First-principles data

compound & system & method & remark & number of free carriers per dopant atom in the host bands \\
\hline
MgZnO2 (Pmc21) with W on 6.25% of the Mg sites (1.3×10²¹ cm⁻³) & ordered alloy, periodic array of neutral dopants, at the undoped r2SCAN lattice, site symmetry m, no spin-orbit coupling & DFT-r2SCAN & not checked against measurements; another form is close in energy, and other methods may prefer it; one dopant per cell can't show mixed charge states & 0.00 \\